Computed values

With r2SCAN meta-GGA, we obtain for NaZnP (P4/nmm) a formation energy from the elements of -0.53 eV per atom. With r2SCAN meta-GGA, we obtain for Rh4As3Te5 (No. 146) a formation energy from the elements of -0.50 eV per atom.